Computed values

BaZr3O6 [P4/mmm] | DFT (PBE) | enthalpy of formation: -2.73 eV atom⁻¹
MoTi2VO8 [Cmm2] | DFT (PBEsol) (remark: doubtful: it includes the strain energy of another functional's geometry) | enthalpy of formation: -2.59 eV atom⁻¹